First-principles data

formula & system & functional & remark & passivation energy referenced to molecular H$_{2}$ (negative = exothermic, E$_{F}$ at mid-gap of GaN) [eV] \\
\hline
Si on Ga's site with added H near the interface of pseudomorphic Al0.25Ga0.75N on GaN(0001) & 4.2 Å into the Al0.25Ga0.75N from interface 1, the Ga face, (0001), of GaN against Al0.25Ga0.75N & HISS & one site in one model; the passivant doesn't stay bonded at the defect; its depth differs with its charge; not checked against measurements & 1.01 \\